We ran HSE06 on r2SCAN geometries on the metal atom (of those within 4 Å) whose 1s level changes most at interstitial H (charge +1) in amorphous Ga-Zn oxide (Ga:Zn = 1:2) (remark: such values missed their lab check; a learned potential made the glass; most sites include a lasting rearrangement of the glass) and found that its mean absolute ⁷¹Ga NQCC (C_Q) across 5 sites where that atom is Ga is 14.6 MHz, its ⁷¹Ga nuclear quadrupole coupling constant C_Q (smallest absolute value, 5 sites with Ga in that position) is 9.8 MHz, its greatest absolute value of e²qQ/h (C_Q) for ⁷¹Ga among 5 such sites occupied by gallium is 22.5 MHz and its standard deviation (1σ) of the magnitude of the ⁷¹Ga quadrupolar coupling constant C_Q over 5 sites where that atom is Ga is 5.7 MHz. When a Zn atom (bonded to 4 O; 2.91 Å from the defect) at interstitial H (charge +1; as a hydroxyl; nearest metals Ga at 2.4 Å, Zn at 2.4 Å, Zn at 2.6 Å, Zn at 2.9 Å and Zn at 3.2 Å) in a-InGaZnO4 cooled at a rate of 270 × 10¹² K/s is calculated with HSE06 on r2SCAN geometries (remark: such values missed their lab check; a learned potential made the glass), the ⁶⁷Zn NQCC (C_Q) is -25.3 MHz. We ran HSE06 on r2SCAN+rVV10 geometries on Hf0.5Zr0.5O2, antipolar o-phase (Pbca), W on 6.25% and compensating vacancies on 3.12% of cation sites (fully relaxed Zr15Hf14W2O64 supercell, one special quasi-random structure) (remark: not checked against measurements) and found that its shift of the highest occupied level from its position in the polar Pca2_1 phase, using anion alignment is 0.06 eV and its CBM position referenced to the CBM of the polar Pca21 phase, using anion alignment is -0.13 eV. We ran r2SCAN on r2SCAN+rVV10 geometries on the reaction Al-O + NH3 → Al-NH2 + H-O of one molecule with one Al-O bond in amorphous phase of Al2O3 (one typical bond, r = 1.77 Å, θ(Al–O–Al) = 115°/118° to it, nearest neighbors of attacked Al: 4 O, of leaving O: 3 Al) (remark: the same calculation in r2SCAN+rVV10 missed its lab check on reaction energies; a learned potential made the glass; other bonds change too; the search is unsure in glasses with a metal; the attacked bond doesn't fully break) and found that its energy change on reaction, starting from the free gas and the gas-free glass (negative when favoured) is 2.34 eV. When the elementary step CH3C(C)CHC(C)CH3* + O* → CH3C(C)CHC(C)CH2* + OH* on Ru(0001) is calculated with optB88-vdW//rev-vdW-DF2 (remark: not checked against measurements), the surface reaction energy ΔE, each adsorbate in its own cell is 0.92 eV. When Cl elimination from cyclo[C(CH3)(SiCl3)CHCHCHCH]* to give cyclo[C(CH3)(SiCl2)CHCHCHCH]* + Cl* on the Si-terminated (011) face of PtSi (b < a < c) is calculated with optB88-vdW//rev-vdW-DF2 (remark: the same calculation in rev-vdW-DF2 missed its lab check), the forward barrier Ea,fwd, referenced to the adsorbed reactant is 1.22 eV and the apparent activation energy relative to the gas-phase reactant is -0.60 eV. When the gas-phase dissociation InCl(PH3) → In(PH3) + Cl is calculated with ωB97M-V//ωB97X-D3(BJ) (remark: not checked against measurements), the D_0 is 4.54 eV. We ran DD-r2SCAN on a C–F defect pair (C_{O}–F_{i}) in α-quartz silica in P3221 (charge-state-specific ground-state geometry) (remark: not checked against measurements) and found that its relaxation volume ΔV_rel of the -1 charge state, Fermi energy at the valence band edge is 19.9 Å^3, its relaxation volume (charge state -1, electron reservoir at the CBM) is -0.8 Å^3, its change in formation energy per unit tensile biaxial strain in the (001) plane for charge state -1 with the Fermi level at the valence band maximum is -105 meV/%, its strain derivative of the defect formation energy for uniaxial stress along [100] (tensile strain positive), charge state -1, EF at the VBM, minimum over defect orientations is -66 meV/% and its maximum strain derivative of the defect formation energy over orientations, uniaxial tension along [100], charge state -1, Fermi level at the VBM is -23 meV/%. When fluorinated rutile-phase TiO2(110) in a rearranged configuration with bridging and terminal fluorine, at an adsorbed HF loading of 5.2/nm² (1.15 nm² supercell) is calculated with r2SCAN+rVV10 (remark: a rebuilt layer, which a real surface needn't reach; from a provisional projection; sensitive to the slab's thickness), the mean ICOHP per F–Ti bond, added F with 1 Ti neighbours is -6.01 eV and the mean ICOBI per F–Ti bond, added F with 1 Ti neighbors is 0.90. We ran r2SCAN on polar orthorhombic (Pca21) HfO2 with Al on 6.25% of the cation sites and compensating vacancies on 1.56% of the O sites ((001) film at -3% biaxial strain, one quasi-random Hf30Al2O63 cell, lowest unconstrained path found for polarization reversal in 32 formula units) (remark: not checked against measurements; the path passes a structure below both polar states) and found that its polarization switching barrier is 34.5 meV per formula unit. We ran HSE06 on an O–vacancy defect pair (OC–VSi) in 4H-silicon carbide in P63mc (4H polytype, charge 0, spin 1, on the hexagonal site of C and the quasi-cubic site of Si, about Cs symmetry, nucleus: Si with 4 C at 1.84 to 1.90 Å, 1.84 Å from the atom with the most spin, mean of 2 alike) (remark: the isotropic part lacks core polarization) and found that its ²⁹Si principal hyperfine coupling constant (smallest in magnitude) is 10.4 MHz, its ²⁹Si principal hyperfine coupling constant (intermediate in magnitude) is 12.4 MHz and its ²⁹Si HF tensor principal value Aii (largest in magnitude) is 13.1 MHz. When the gas-phase ion-pair formation e⁻ + InMe(NMe2)2 → InMe(NMe2)⁺ + NMe2⁻ + e⁻ is calculated with ωB97M-V//ωB97X-D3(BJ) (remark: not checked against measurements), the thermochemical onset at 0 K is 8.13 eV. We ran a collision-limit estimate on CCSD(T)//PBE0-D3(BJ) on the gas-phase reaction MoF3(OH)2 → MoF3(OH) + OH (remark: not checked against measurements) and found that its log₁₀ of the upper-bound high-pressure-limit rate coefficient in s⁻¹ at 200 °C is -18.4, its log₁₀ of the upper-bound high-pressure-limit rate coefficient in s⁻¹ at 300 °C is -11.9 and its log₁₀ of the upper-bound high-pressure-limit rate coefficient in s⁻¹ at 400 °C is -7.4. We ran r2SCAN+rVV10 on an unsupported slab model of β-Ga2O3(001) built from 6 cation layers of the C2/m crystal (indexed with a = 12.2 Å, b = 3.0 Å, c = 5.8 Å, (2×1) slab, each surface with 1 adsorbed NH3 per 37 Å²) (remark: not checked against measurements) and found that its mean cation Bader charge QB in cation layer 1 from the surface, averaged over the upper and lower faces is 1.89 e, its mean cation Bader charge QB in cation layer 2 from the surface, averaged over the upper and lower faces is 1.95 e and its mean cation Bader charge QB in cation layer 3 from the surface, averaged over the upper and lower faces is 1.95 e. When MgO in the rock-salt structure with Be occupying 4 of the 16 Mg sites in the cell (one quasi-random cell, (001) film at -1% biaxial strain, space group P1, pseudocubic axes a ≤ b, single domain at 0 K and fixed strain) is calculated with PBEsol (remark: not checked against measurements; r2SCAN+rVV10 missed a lab check of how strain shifts anatase's soft mode; r2SCAN+rVV10 misses the rise in permittivity seen in real (Be,Mg)O films), the induced out-of-plane polarisation at a field of 1 MV/cm, in the softer sense is 0.93 μC cm⁻² and the energy-storage density W at 1 MV/cm normal to the film in the softer sense is 0.47 J/cm³. We ran r2SCAN-D4/SMD//B3LYP-D4 on the aqueous cleavage of the Ge-Si bond of GeH2(SiH3)-SiH3 (a cluster model of SiGe) by HF with acetic acid (3 further explicit waters, etchant at 1 mol/L, its parts already together, direct path with no adduct) (remark: this method missed its lab check) and found that its reactant-complex free energy at 25 °C, referenced to the free reactants is 27.7 kJ/mol, its Gibbs free energy of the transition state (Ge–F formation, Ge–Si cleavage, 4 H transfers) relative to the separated reactants at 25 °C is 161.4 kJ/mol and its G(product complex) − G(separated reactants) at 25 °C is 28.1 kJ/mol. When a random hcp Ru0.917Mo0.083 alloy is calculated with r2SCAN, the a-axis length is 2.715 angstrom, the lattice constant c is 4.280 Å, the average Mo-Mo bond length, d_avg is 2.722 angstrom, the mean nearest-neighbour Mo-Ru distance is 2.692 angstrom and the average Ru-Ru bond length, d_avg is 2.682 angstrom. We ran HSE06 on r2SCAN+rVV10 geometries on Hf substituting for Al at the 180° domain wall on (21-30) in wurtzite AlN (-2% biaxial basal-plane strain, IDB* whose step shifts kinks spaced 2½ cells apart, defect in charge state +1, 81 Å² of boundary per defect) (remark: not checked against measurements) and found that its DW migration barrier, defect-free, same wall area is 1.235 eV. When perovskite SrHfO3 with 1 Ga substituting for Hf and 1 H interstitial per 8 formula units (stress-free P1 structure, lowest-energy arrangement identified) is calculated with PBEsol (remark: not checked against measurements), the softest optical mode frequency at Γ (41 atoms per cell, LO-TO splitting not included) is 69 cm-1 and the highest Γ-point optical phonon frequency (41-atom cell, without LO-TO splitting) is 2948 cm-1. When the fragmentation of an isolated W(CO)2(PH3) molecule into W(CO)(PH3)⁻ and CO upon electron attachment is calculated with r2SCAN-D4//ωB97X-D3(BJ) (remark: not checked against measurements), the thermochemical onset at 0 K is 1.79 eV. When the reaction HfCl4 → HfCl3* + Cl* at a full inhibitor layer of bis(dimethylamino)dimethylsilane (bound by SiMe2(NMe2)2 → SiC6H17N2* + ½ H2; 2.0 per nm²) on bare Mo(110) (1.54 nm² cell) is calculated with rev-vdW-DF2//r2SCAN+rVV10 (remark: not checked against measurements; the inhibitors move aside, over an unknown barrier; the top may be a constrained point on the way into the layer), the saddle-point energy relative to the isolated reactants is 0.23 eV and the transition-state destabilization by the inhibitor (positive if raised), inhibited minus uninhibited surface at their respective best sites is 3.07 eV. When the reaction Si-O + HF → Si-F + H-O of one molecule with one Si-O bond in a-SiOC (9 at.% C, H-free, Si42C10O64 supercell) (single reaction site picked for a low TS: breaking bond 1.67 Å, first shell of attacked Si 4 O, first shell of leaving O 2 Si, angle at leaving atom 133°) is calculated with rev-vdW-DF2 on r2SCAN+rVV10 geometries (remark: not checked against measurements; the glass is a bond-switching model), the reactant complex energy with respect to the isolated molecule and the empty glass is -0.50 eV. When a free-standing (100) film of 6 cation layers cut from monoclinic (P21/c) HfO2 (at +1.5% biaxial strain, bare) is calculated with r2SCAN+rVV10 (remark: not checked against measurements), the cation sublattice layer spacing L1–L2 (L1 at the surface, both faces averaged) is 2.152 angstrom, the cation sublattice layer spacing L2–L3 (L1 at the surface, both faces averaged) is 2.762 angstrom and the cation sublattice layer spacing L3–L4 (L1 at the surface, both faces averaged) is 2.199 angstrom. We ran HISS + one-dimensional multiphonon theory with HSE06 coupling on Rh at an interstitial site (Rh_{i}) in wurtzite gallium nitride (total spin moment of 2 μB in the +1 charge state and 1 μB in the 0 charge state) (remark: one vibration describes it poorly; other routes probably dominate; such values missed their lab check badly, and real capture can be far faster) and found that its direct multiphonon electron capture cross-section at room temperature, charge state +1 is 7.2e-14 cm².